amorphous 1:3:2 indium-gallium-zinc oxide, O atom (of a hydroxyl; neighbours Ga at 1.88 Å (which has 4 O), Zn at 1.97 Å (4 O), Zn at 2.39 Å (5 O); H at 0.981 Å; 0.98 Å from the defect) at interstitial H (charge +1; as a hydroxyl; nearest metals Ga at 2.3 Å, Zn at 2.4 Å, Zn at 2.7 Å, Zn at 2.7 Å and Ga at 3.2 Å), 1 eV broadening, energies calibrated against the measured ZnO peak by r²SCAN with half a core hole (remark: not checked against measurements; a learned potential made the glass) => σ_peak (O K-edge absorption, 1st of 2 peaks) 1.85 Mb, O K-edge XAS peak cross-section (peak 2 of 2) 0.72 Mb
amorphous 1:1:4 indium-gallium-zinc oxide, O atom (neighbours Zn at 1.87 Å (which has 4 O), Zn at 2.07 Å (4 O), In at 2.10 Å (5 O), Zn at 2.44 Å (5 O); 3.99 Å from the defect) at an O vacancy (charge 0; the missing O was bonded to 1 Ga and 2 Zn; nearest metals Ga at 1.5 Å, Zn at 1.7 Å, Zn at 1.7 Å, Zn at 3.4 Å and Zn at 3.4 Å), 1 eV broadening, energies calibrated against the measured ZnO peak by r²SCAN with half a core hole (remark: not checked against measurements; a learned potential made the glass) => σ_peak (O K-edge absorption, 1st of 4 peaks) 0.82 Mb, O K-edge XAS peak cross-section (peak 2 of 4) 0.97 Mb, O K-edge XANES peak cross-section (peak 3 of 4) 0.92 Mb, photoabsorption cross-section σ at O K-edge peak 4 of 4 0.38 Mb
amorphous InGaZnO4 with a low mass density of 4.75 g cm⁻³, O atom (neighbours In at 2.16 Å (which has 5 O), Zn at 2.18 Å (4 O), In at 2.24 Å (5 O), In at 2.26 Å (6 O)), defect-free cell from quench 1, reconstructed into a lower-energy geometry, 1 eV spectral smearing, energy scale anchored to the experimental peak of ZnO by LAK with a full core hole on r²SCAN geometries (remark: not checked against measurements; a learned potential made the glass) => σ_peak (O K-edge absorption, 1st of 3 peaks) 0.92 Mb, O K-edge XAS peak cross-section (peak 2 of 3) 0.92 Mb, O K-edge XANES peak cross-section (peak 3 of 3) 0.39 Mb
amorphous 2:1:1 indium-gallium-zinc oxide, O atom (of a hydroxyl; neighbours In at 2.22 Å (which has 5 O), In at 2.30 Å (6 O), In at 2.45 Å (6 O); H at 0.986 Å; 0.99 Å from the defect) at interstitial H (charge +1; as a hydroxyl; nearest metals In at 2.6 Å, Ga at 2.6 Å, In at 2.6 Å, Ga at 2.6 Å and In at 2.9 Å), 1 eV broadening, energies calibrated against the measured ZnO peak by LAK with a full core hole on r²SCAN geometries (remark: not checked against measurements; a learned potential made the glass; includes a lasting rearrangement of the glass) => σ_peak (O K-edge absorption, 1st of 2 peaks) 0.95 Mb, O K-edge XAS peak cross-section (peak 2 of 2) 1.17 Mb
amorphous-phase Ga2O3, O atom (neighbours Ga at 1.88 Å (which has 5 O), Ga at 1.92 Å (5 O), Ga at 1.96 Å (5 O)), defect-free, melt-quenched sample 4, broadened by 1 eV, energy scale aligned to the experimental peak of ZnO by r²SCAN with a full core hole (remark: not checked against measurements; a learned potential made the glass) => σ_peak (O K-edge absorption, 1st of 2 peaks) 1.18 Mb, O K-edge XAS peak cross-section (peak 2 of 2) 0.82 Mb
amorphous 4:1:1 indium-gallium-zinc oxide, O atom (neighbours In at 2.06 Å (which has 5 O), In at 2.09 Å (5 O), In at 2.11 Å (5 O)), defect-free, melt-quenched sample 1, broadened by 1 eV, energy scale aligned to the experimental peak of ZnO by r²SCAN with a full core hole (remark: not checked against measurements; a learned potential made the glass) => σ_peak (O K-edge absorption, 1st of 2 peaks) 0.80 Mb, O K-edge XAS peak cross-section (peak 2 of 2) 0.72 Mb
amorphous 3:1:2 indium-gallium-zinc oxide, O atom (neighbours In at 2.05 Å (which has 6 O), In at 2.11 Å (5 O), In at 2.20 Å (6 O)), defect-free, melt-quenched sample 3, broadened by 1 eV, energy scale aligned to the experimental peak of ZnO by LAK with a full core hole on r²SCAN geometries (remark: not checked against measurements; a learned potential made the glass) => σ_peak (O K-edge absorption, 1st of 3 peaks) 1.14 Mb, O K-edge XAS peak cross-section (peak 2 of 3) 0.71 Mb, O K-edge XANES peak cross-section (peak 3 of 3) 0.60 Mb
amorphous In-Ga-Zn oxide (In:Ga:Zn = 5:1:6), O atom (neighbours Ga at 2.02 Å (which has 4 O), Zn at 2.03 Å (4 O), In at 2.14 Å (5 O), In at 2.15 Å (5 O); 2.39 Å from the defect) at an O vacancy (charge 0; the missing O was bonded to 1 In, 1 Ga and 2 Zn; nearest metals Ga at 1.7 Å, In at 1.8 Å, Zn at 1.9 Å, Zn at 2.8 Å and Zn at 2.9 Å), 1 eV broadening, energy scale calibrated to ZnO's measured peak by r²SCAN with half a core hole (remark: not checked against measurements; a learned potential made the glass) => σ_peak (O K-edge absorption, 1st of 2 peaks) 1.16 Mb, O K-edge XAS peak cross-section (peak 2 of 2) 0.86 Mb
amorphous-phase In2O3, O atom (neighbours In at 2.02 Å (which has 5 O), In at 2.03 Å (6 O), In at 2.06 Å (5 O)), defect-free, melt-quenched sample 2, broadened by 1 eV, energy scale aligned to the experimental peak of ZnO by r²SCAN with a full core hole (remark: not checked against measurements; a learned potential made the glass) => σ_peak (O K-edge absorption, 1st of 3 peaks) 0.92 Mb, O K-edge XAS peak cross-section (peak 2 of 3) 0.75 Mb, O K-edge XANES peak cross-section (peak 3 of 3) 0.42 Mb
amorphous In-Ga-Zn oxide (In:Ga:Zn = 10:1:1), O atom (neighbours Ga at 1.85 Å (which has 4 O), In at 2.04 Å (5 O), In at 2.22 Å (5 O); 2.87 Å from the defect) at an O vacancy (charge +2; the missing O was bonded to 3 In; nearest metals In at 2.3 Å, In at 2.5 Å, In at 3.0 Å, In at 3.2 Å and In at 3.5 Å), 1 eV broadening, energy scale calibrated to ZnO's measured peak by r²SCAN with a full core hole (remark: not checked against measurements; a learned potential made the glass) => σ_peak (O K-edge absorption, 1st of 3 peaks) 0.75 Mb, O K-edge XAS peak cross-section (peak 2 of 3) 0.73 Mb, O K-edge XANES peak cross-section (peak 3 of 3) 0.79 Mb
amorphous In-Zn oxide (In:Zn = 1:3), O atom (of a hydroxyl; neighbours Zn at 1.99 Å (which has 4 O), Zn at 2.01 Å (4 O), Zn at 2.02 Å (4 O); H at 0.995 Å; 1.0 Å from the defect) at interstitial H (charge +1; as a hydroxyl; nearest metals Zn at 2.5 Å, Zn at 2.5 Å, Zn at 2.5 Å, Zn at 2.6 Å and Zn at 2.7 Å), 1 eV broadening, energy scale calibrated to ZnO's measured peak by r²SCAN with half a core hole (remark: not checked against measurements; a learned potential made the glass) => σ_peak (O K-edge absorption, 1st of 3 peaks) 1.19 Mb, O K-edge XAS peak cross-section (peak 2 of 3) 0.96 Mb, O K-edge XANES peak cross-section (peak 3 of 3) 1.09 Mb
amorphous 2:1:2 indium-gallium-zinc oxide, O atom (neighbours Zn at 2.10 Å (which has 6 O), In at 2.11 Å (6 O), In at 2.20 Å (5 O), In at 2.28 Å (6 O)), defect-free, melt-quenched sample 4, broadened by 1 eV, energy scale aligned to the experimental peak of ZnO by r²SCAN with half a core hole (remark: not checked against measurements; a learned potential made the glass) => σ_peak (O K-edge absorption, 1st of 5 peaks) 0.95 Mb, O K-edge XAS peak cross-section (peak 2 of 5) 0.85 Mb, O K-edge XANES peak cross-section (peak 3 of 5) 0.89 Mb, photoabsorption cross-section σ at O K-edge peak 4 of 5 0.94 Mb, photoabsorption cross-section σ at O K-edge peak 5 of 5 0.38 Mb
amorphous In-Ga oxide (In:Ga = 3:1), O atom (neighbours Ga at 1.85 Å (which has 4 O), In at 2.19 Å (5 O), In at 2.21 Å (6 O), In at 2.34 Å (5 O)), defect-free, quenched sample 3, 1 eV broadening, energy scale calibrated to ZnO's measured peak by r²SCAN with a full core hole (remark: not checked against measurements; a learned potential made the glass) => σ_peak (O K-edge absorption, 1st of 3 peaks) 1.03 Mb, O K-edge XAS peak cross-section (peak 2 of 3) 0.82 Mb, O K-edge XANES peak cross-section (peak 3 of 3) 0.84 Mb
amorphous 3:1:1 indium-gallium-zinc oxide, O atom (of a hydroxyl; neighbours Ga at 1.94 Å (which has 4 O), Zn at 2.06 Å (4 O); H at 0.972 Å; 0.97 Å from the defect) at interstitial H (charge +1; as a hydroxyl; nearest metals Ga at 2.4 Å, Zn at 2.7 Å, Zn at 2.8 Å, Zn at 2.9 Å and Ga at 3.0 Å), 1 eV broadening, energies calibrated against the measured ZnO peak by r²SCAN with half a core hole (remark: not checked against measurements; a learned potential made the glass) => σ_peak (O K-edge absorption, 1st of 2 peaks) 1.42 Mb, O K-edge XAS peak cross-section (peak 2 of 2) 0.75 Mb
amorphous 2:2:1 indium-gallium-zinc oxide, O atom (neighbours Ga at 1.84 Å (which has 4 O), In at 2.11 Å (5 O), In at 2.16 Å (5 O)), defect-free, melt-quenched sample 4, broadened by 1 eV, energy scale aligned to the experimental peak of ZnO by r²SCAN with a full core hole (remark: not checked against measurements; a learned potential made the glass) => σ_peak (O K-edge absorption, 1st of 2 peaks) 0.85 Mb, O K-edge XAS peak cross-section (peak 2 of 2) 0.97 Mb
amorphous 4:2:3 indium-gallium-zinc oxide, O atom (neighbours Ga at 1.84 Å (which has 4 O), In at 2.10 Å (5 O), In at 2.13 Å (5 O)), defect-free, melt-quenched sample 2, broadened by 1 eV, energy scale aligned to the experimental peak of ZnO by r²SCAN with a full core hole (remark: not checked against measurements; a learned potential made the glass) => σ_peak (O K-edge absorption, 1st of 2 peaks) 0.75 Mb, O K-edge XAS peak cross-section (peak 2 of 2) 0.91 Mb